{"formula": "Ga7P6Sb", "sg": "R3m", "xc": "SevenNet-l3i5 (machine-learned potential)", "remark": "without LO-TO splitting", "top zone-centre optical mode [cm⁻¹]": 338}